Computed values

formula; method; remark; result
Tc3Sc electrode on alumina; r2SCAN with HSE06 band edges; "a learned potential made the glass; doubtful"; Φ_Bp 4.53 eV
silver(100) (Fm-3m)/barium peroxide (001) (I4/mmm) stack; r2SCAN+rVV10; this method failed a lab check: work of separation; work of interfacial separation 0.795 J m⁻²
junction between ZnS0.6875Se0.0625Te0.25 and Zn0.5Mg0.5S0.5Se0.5 grown on ZnS0.6875Se0.0625Te0.25(001); HSE06 + spin-orbit coupling; -; "CBO (second layer − the first layer) 0.0908 eV; VBO (first layer − the second layer) 0.862 eV; calculated bandgap of the first layer 2.28 eV; calculated bandgap of the second layer 3.23 eV"
lanthanum oxide (0001) (P-3m1) on a HgCdO2(11-1) (C2/m) substrate; r2SCAN+rVV10 with HSE06 band edges; -; "VBO (film − the substrate) -0.101 eV; CBO (film − the substrate) 3.32 eV"
erbium oxyselenide (0001) (P-3m1)/mercuric iodide (001) (P4_2/nmc) stack; r2SCAN+rVV10; -; "work of interfacial separation 0.250 J m⁻²; minimum distance across the interface d_min 3.30 Å; interface dipole Δ 0.0701 eV"
Al0.6875Ga0.3125N/AlN on AlN(0001); HSE06 + spin-orbit coupling; this method failed a lab check: barrier for holes; VBO (first layer − the second layer) 0.279 eV
junction between germanium and Ge0.71875Si0.28125 grown on Si0.90625Ge0.09375(001); HSE06 + spin-orbit coupling; -; "CBO (second layer − the first layer) -0.134 eV; VBO (first layer − the second layer) 0.305 eV; calculated bandgap of the first layer 0.504 eV; calculated bandgap of the second layer 0.675 eV"
barium ditelluride (101) (I4/mcm) on a Cu2CdSiS4(110) (Pmn2_1) substrate; r2SCAN+rVV10 with HSE06 band edges; -; "VBO (film − the substrate) 0.656 eV; CBO (film − the substrate) -0.621 eV"
C2/m Hf2Te(001) on C2/c SrGa4O7(110); r2SCAN+rVV10; -; "minimum distance across the interface d_min 1.92 Å; interface dipole Δ 0.190 eV"
P42/mnm CrO2(100) on P63mc CdSe(10-10); r2SCAN+rVV10; this method failed a lab check: work of separation; work of interfacial separation 0.487 J m⁻²
monolayer ZrSe3 on W(111); r2SCAN+rVV10 with HSE06 band edges; "the sheet didn't stay whole; this method failed a lab check: a barrier's change between two contacts, against spectra"; "Φ_Bn 0.230 eV; Φ_Bp 0.994 eV"
cadmium fluoride (110) (Fm-3m)/tin dioxide (110) (P4_2/mnm) stack, fit 3; r2SCAN+rVV10; -; "work of interfacial separation 1.46 J m⁻²; minimum distance across the interface d_min 2.03 Å; interface dipole Δ -2.52 eV"